Calculated properties

When aqueous [Ba(C5H7O2)(OH)(H2O)7] (distorted bicapped square antiprismatic, singlet, ligand bound by 2 carbonyl O; ligand, in any protonation state: acetylacetonate) is calculated with ωB97M-V/SMD//B3LYP-D4 with no outer waters, the lowest Wiberg bond order from Ba to the ligand's carbonyl O is 0.03, the highest Wiberg bond order from Ba to the ligand's carbonyl O is 0.06, the lowest Wiberg bond order from Ba to water is 0.03 and the highest Wiberg bond order from Ba to water is 0.04.